Simulation summary

Formula  Space group  Case  Method  Remark  Result
tetragonal Ca2AgAl7  P4mm, tetragonal  Pb-for-Ag substitution (Pb_Ag), site fraction 1/4  hybrid DFT (HSE06)  doubtful  substitution energy E_sub 1.03 eV
Al6P4AsSb  Pm  neutral As vacancy, 48-atom cell, from the pure elements  SCAN+rVV10  doubtful: it includes the strain energy of another functional's geometry  formation enthalpy 4.30 eV
Na2AgCl3  I4/mmm  (100) surface, 7.8 Å film  AM05  -  γ_surf 0.29 J/m²
monoclinic Ga6NP3As2  Pm, monoclinic  -  DFT (r2SCAN)  -  heat of formation -0.40 eV atom⁻¹
monoclinic Pd2Au3Sn2(100) slab  C2/m, monoclinic  thickness t = 4.6 Å  DFT (LDA)  -  D(E) averaged from about 0.2 eV below to about 0.2 eV above EF 0.514 states/eV per atom
orthorhombic Yb2CoNi3Si4  C222, orthorhombic  -  MACE-MPA-0 (machine-learned potential)  -  average volume per atom 15.1 Å³ per atom
trigonal Sr3HfFe2O9  P-3m1, trigonal  neutral vacant Sr site (Va_Sr) (site 2 of 2), 45-atom supercell  r²SCAN+rVV10  -  net μ_spin per cell 22 Bohr magnetons; maximum site-projected spin moment 3.638 Bohr magnetons
rhombohedral Sc4AuAg2In  R-3m, rhombohedral  neutral antisite Au on the Sc sublattice (Au_Sc) (14-fold site), 32-atom host supercell, chemical potentials taken from the elemental phases  mBEEF  doubtful: it includes the strain energy of another functional's geometry  formation enthalpy 0.47 eV
trigonal TaTiMoAl8Ni  P3m1, trigonal  -  N12-SX  doubtful: it includes the strain energy of another functional's geometry  ΔE_mix vs. P3m1 Ta2MoAl8Ni and P3m1 Ti2MoAl8Ni -7.009 meV atom⁻¹
rhombohedral HgCdSTe  R3m, rhombohedral  -  DFT (r2SCAN)  -  calculated ε(lowest unoccupied) − ε(highest occupied) 0.000 eV
tetragonal Pt8Ge  I4/mmm, tetragonal  -  hybrid DFT (HSE06)  doubtful: it includes the strain energy of another functional's geometry  heat of formation -0.17 eV atom⁻¹
monoclinic ordered TaSe1.25S0.75  Cm, monoclinic  -  SevenNet-0 (machine-learned potential)  doubtful: it includes the strain energy of another functional's geometry  heat of formation -0.89 eV atom⁻¹